Simulation summary

When the (1 1 0) face of HfRhPdSn (F-43m, no. 216) (6.9 Å film) is calculated with r2SCAN, the density of electronic states g(E) within roughly 0.2 eV on either side of the Fermi level is 0.556 states/eV per atom.